Computed values

compound, system, method, remark, result
"amorphous MoO3 with 4.1 OH per nm² (a model of molybdenum's native oxide), carrying the product of Ru(cymene)(chd) → Ru(cymene)* + chd", "reaction Ru(cymene)* + H2 → Ru(H2)* + cymene, 1.46 nm² periodic slab model", rev-vdW-DF2//r2SCAN+rVV10, not checked against measurements; a structure isn't fully relaxed; its electronic state is in doubt; one patch of a glass that a learned potential made; the precursor's own reaction is doubtful, reaction energy (from the separated reactants to the separated products) 1.45 eV
"HfO2 (amorphous, bare surface)", "reaction Hf(NMe2)4 → Hf(NMe2)3* + NMe2* (Hf(NMe2)4 = tetrakis(dimethylamido)hafnium) at a full inhibitor layer of aniline (bound by aniline → C6H6N* + H*; 1.7 per nm²), less one molecule per cell,, 1.19 nm² periodic slab model", optB88-vdW//r2SCAN+rVV10, not checked against measurements; one patch of a glass that a learned potential made; other bonds change too; the reference layer relaxed to a lower form, reaction energy (from the separated reactants to the adsorbed products) -3.97 eV
a-SiO2 with a surface OH coverage of 4.1 per nm², "reaction O-H* + MoCl5 → O-MoCl4* + HCl at a full inhibitor layer of octylphosphonic acid (bound by OctPO3H2 + OH* → PC8H18O3* + H2O; 4.1 per nm²), less one molecule per cell,, 1.45 nm² periodic slab model", r2SCAN+rVV10, not checked against measurements; one patch of a glass that a learned potential made; the reference layer relaxed to a lower form; the slab has a lower form, reaction energy (from the separated reactants to the adsorbed products) -0.93 eV
"Cu (111), bare", "reaction Mo(PhEt)2 → C16H19Mo* + H* (by C-H scission; Mo(PhEt)2 = bis(ethylbenzene)molybdenum), 1.48 nm² periodic slab model", r2SCAN+rVV10, not checked against measurements; a structure isn't fully relaxed, reaction energy (from the separated reactants to the adsorbed products) -1.86 eV
"Mo (110), bare", "reaction MoO2Cl2 → MoO2Cl2* (between the inhibitors) at a full inhibitor layer of hexanethiol (bound by HexSH → C6H13S* + ½ H2; 5.9 per nm²), 1.54 nm² periodic slab model", optB88-vdW//r2SCAN+rVV10, "not checked against measurements; other bonds change too; the inhibitors move aside, over an unknown barrier", reaction energy (from the separated reactants to the adsorbed products) -2.29 eV
"bare CoSi2(111), ending in a Si-Co-Si trilayer", "reaction HfCl4 → HfCl3* + Cl* at a full inhibitor layer of butanethiol (bound by BuSH → C4H9S* + H*; 3.6 per nm²), less one molecule per cell,, 1.10 nm² cell", optB88-vdW//r2SCAN+rVV10, not checked against measurements, reaction energy (from the separated reactants to the adsorbed products) -0.81 eV
pristine (100) surface of TiN, "reaction EtI → C2H4I* + H* (by C-H scission, with the H going to the surface's N; EtI = iodoethane), 1.16 nm² periodic slab model", rev-vdW-DF2//r2SCAN+rVV10, not checked against measurements, reaction energy (from the separated reactants to the adsorbed products) 0.33 eV
β-Si3N4(0001) with 6.0 Si-H/nm² and 6.0 NH/nm², "reaction Si-H* + Ru(dmbd)(CO)3 → Si-Ru(CO)3(dmbd·H)* (Ru(dmbd)(CO)3 = tricarbonyl(2,3-dimethylbutadiene)ruthenium), 1.50 nm² periodic slab model", ωB97M-V//r2SCAN+rVV10, not checked against measurements, reaction energy (from the separated reactants to the adsorbed products) 0.49 eV
"W (110), bare", "reaction Ru(acac)3 → C15H20O6Ru* + H* (by C-H scission; Ru(acac)3 = tris(acetylacetonato)ruthenium), 1.48 nm² periodic slab model", r2SCAN+rVV10, not checked against measurements, "reaction energy (from the separated reactants to the adsorbed products, with the surface annealed) -6.97 eV"
disordered RuO2 adlayer on Ru(0001) with surface OH coverage of 3.8 per nm² (model of native RuOx on Ru), "reaction Hf(MeCp)2Me2 → Hf(MeCp)2Me* + Me* (Hf(MeCp)2Me2 = dimethylbis(methylcyclopentadienyl)hafnium), 1.57 nm² periodic slab model", rev-vdW-DF2//r2SCAN+rVV10, not checked against measurements; its electronic state is in doubt; one patch of a glass that a learned potential made, reaction energy (from the separated reactants to the adsorbed products) -2.28 eV
"amorphous WO3 surface bearing 4.1 OH groups per square nanometer, a model of the native oxide on W metal", "reaction Mo(NMe2)4 → Mo(NMe2)3* + NMe2* (Mo(NMe2)4 = tetrakis(dimethylamido)molybdenum), 1.46 nm² periodic slab model", optB88-vdW//r2SCAN+rVV10, not checked against measurements; one patch of a glass that a learned potential made, reaction energy (from the separated reactants to the adsorbed products) -2.23 eV
Si(100)-(2×1) with one Si–NH2 and one Si–H per dimer and all Si–NH2 sites along the same edge of the row, "reaction Si-H* + RuCp2 → Si-Ru(C5H5)* + CpH (RuCp2 = bis(cyclopentadienyl)ruthenium), 1.18 nm² periodic slab model", optB88-vdW//r2SCAN+rVV10, not checked against measurements, "reaction energy (from the separated reactants to the adsorbed products) 1.14 eV; reaction energy (from the separated reactants to the separated products) 1.57 eV; reaction energy (from the separated reactants to the separated products, with the surface annealed) 1.46 eV; desorption energy of the gaseous product 0.43 eV"
bare TiSi2(001) in the C54 phase, "reaction C2H5O* → C2H5* + O* at a full inhibitor layer of ethanol (bound by EtOH → C2H5O* + H*; 5.1 per nm²), 1.57 nm² periodic slab model", RPBE//r2SCAN+rVV10, r2SCAN+rVV10 missed its lab check on layers' densities and losses; other bonds change too; the products may lie far above their lowest places; the slab has a lower form, reaction energy (to the adsorbed products) 0.45 eV
bare Ru(0001), "reaction Ru(tmm)(CO)3 → C7H5O3Ru* + H* (by C-H scission; Ru(tmm)(CO)3 = tricarbonyl(trimethylenemethane)ruthenium) at a full inhibitor layer of butanoic acid (bound by nPrCOOH → C4H7O2* + ½ H2; 6.3 per nm²), less one molecule per cell,, 1.57 nm² cell", rev-vdW-DF2//r2SCAN+rVV10, "not checked against measurements; the inhibitors move aside, over an unknown barrier", reaction energy (from the separated reactants to the adsorbed products) 1.13 eV
bare Co(0001), "reaction Mo(NtBu)2(NMe2)2 → Mo(NtBu)2(NMe2)* + NMe2* (Mo(NtBu)2(NMe2)2 = bis(tert-butylimido)bis(dimethylamido)molybdenum), 1.47 nm² cell", rev-vdW-DF2//r2SCAN+rVV10, not checked against measurements, reaction energy (from the separated reactants to the adsorbed products) -3.06 eV
bare Pt(111), "reaction [C4H7O]* + MoO2Cl2 → Cl* + [C4H7O]MoO2Cl* at a full inhibitor layer of butanal (bound by butanal → C4H7O* + ½ H2; 5.4 per nm²), less one molecule per cell,, 1.67 nm² cell", r2SCAN+rVV10, not checked against measurements; the reference layer relaxed to a lower form, reaction energy (from the separated reactants to the adsorbed products) -0.37 eV